Simulation summary

We ran TPSS on CsSrI3 (space group Pm-3m) (remark: doubtful) and found that its m_h* (harmonic average over directions) is 1.341 mₑ.